Computed values

Task: estimate the r2SCAN+D4 result for a neutral In-site vacancy (site 3 of 3) in ordered In0.375Ga0.625Sb in P3m1 (vs. pure elements, 48 atoms/cell).
Answer: E_f 2.0 eV

Task: estimate the r2SCAN+SOC result for a neutral Al vacancy in Sr3Ga3Al2 in P21/m (32-atom cell, from the pure elements) (remark: doubtful: it includes the strain energy of another functional's geometry).
Answer: E_f 1.5 eV

Q: What does LDA give for a neutral Cu-site vacancy in Cu-In-Sn compound CuInSn in R-3m (vs. pure elements, 24 atoms/cell) (remark: doubtful: it includes the strain energy of another functional's geometry)?
A: The E_f is 0.2 eV.

Task: estimate the LDA result for a neutral S-site vacancy in S1 Se1 Te2 W2 in P3m1 (vs. pure elements, 24 atoms/cell) (remark: doubtful: it includes the strain energy of another functional's geometry).
Answer: E_f 4.3 eV

Task: estimate the PET-OMAD-S (machine-learned potential) result for a neutral Pd-site vacancy in palladium silver sulfide PdAgS4 in P2/c (vs. pure elements, 24 atoms/cell) (remark: doubtful: the cell's symmetry or starting geometry may have kept it from a lower structure).
Answer: E_f 2.3 eV

Q: What does r²SCAN give for a neutral Ir-site vacancy (5-fold site) in thorium iridium germanide ThIr2Ge2 in P4/nmm (vs. pure elements, 40 atoms/cell)?
A: The E_f is 2.0 eV.

Q: What does r2SCAN+D3(BJ) give for a neutral Ag-site vacancy in silver rhodium chloride Ag2RhCl6 in R-3 (vs. pure elements, 36 atoms/cell)?
A: The E_f is 1.3 eV.

Task: estimate the r2SCAN-L result for a neutral Sn self-interstitial in La-Ir-Pd-Sn compound La3IrPd2Sn3 in P-62m (vs. pure elements, 27 atoms/cell) (remark: doubtful: it includes the strain energy of another functional's geometry).
Answer: E_f 2.8 eV